First-principles data

With BEEF-vdW + harmonic transition-state theory on rescaled rev-vdW-DF2 geometries and vibrations, we obtain for near-surface diffusion of atomic F into the Ir(111) slab (the most weakly bound atom of an adsorbed layer of 10.3 F atoms/nm² (6 per cell), with the others left on the surface, from its most stable site on the surface to that 2.15 to 4.3 Å deep) (remark: not checked against measurements; rough, as the saddle is mainly a motion of other atoms; the saddle leads to a state with a displaced host atom) a decadic logarithm of the 200 °C rate coefficient in s⁻¹ of -52.0, a decadic logarithm of the 300 °C rate coefficient in s⁻¹ of -40.7 and a decadic logarithm of the 400 °C rate coefficient in s⁻¹ of -32.7.
Calculations on out-diffusion of boron at the (10-11) face of ruthenium (1.5 at./nm² of B, subsurface-to-surface migration between the most stable sites, starting depth up to 2.15 Å) with RPBE + harmonic transition-state theory on rescaled rev-vdW-DF2 geometries and vibrations (remark: not checked against measurements; a host atom moved far off its site) yield a decadic logarithm of the 200 °C rate coefficient in s⁻¹ of 8.4, a decadic logarithm of the 300 °C rate coefficient in s⁻¹ of 9.2 and a decadic logarithm of the 400 °C rate coefficient in s⁻¹ of 9.8.